1. Ir(111) with a quarter monolayer of O adsorbed at fcc hollows in a (2×2) pattern, Cl atom (bonded to Mo, and to Ir of the surface; Cl-Mo 2.64 Å, Cl-surface Ir 2.43 Å) of intact adsorbed MoOCl4, surface coverage 0.98 nm⁻²: r²SCAN ΔSCF on r²SCAN+rVV10 geometries (remark: not checked against measurements; at best metastable, as a reacted form is lower) ΔBE(Cl 2p3/2) vs. Cl bonded to Mo in MoOCl₄(g) (adsorbate-free surface work function Φ added) -2.27 eV, Cl 2p3/2 BE shift, initial-state part (adsorbate-free surface WF added, reference: Cl bonded to Mo in gas-phase MoOCl₄) 0.12 eV, Cl 2p3/2 BE shift due to final-state effects, referenced to Cl bound to Mo in MoOCl₄ vapor (WF of the adsorbate-free surface added to the BE) -2.39 eV
2. clean m-HfO₂(001), Cl atom (bonded to B, and to 2 Hf of the surface; one of 2 alike) of intact adsorbed BCl3, surface coverage 0.95 nm⁻²: PBEsol ΔSCF on r²SCAN+rVV10 geometries (remark: not checked against measurements; the surface is metastable, as it has a lower form; at best metastable, as a reacted form is lower; a bond of the surface opens) Cl 2p3/2 binding energy shift relative to Cl bonded to B in gas-phase BCl₃ -1.65 eV
3. pristine am-Al₂O₃ surface, Cl atom (bonded to Si, and to Al of the surface) of intact adsorbed SiH2Cl2, surface coverage 0.90 nm⁻²: HSE06 ΔSCF on r²SCAN+rVV10 geometries (remark: not checked against measurements; one small patch, and a learned potential made the glass; at best metastable, as a reacted form is lower) Cl 2p3/2 binding energy shift relative to Cl bonded to Si in gas-phase SiH₂Cl₂ 0.38 eV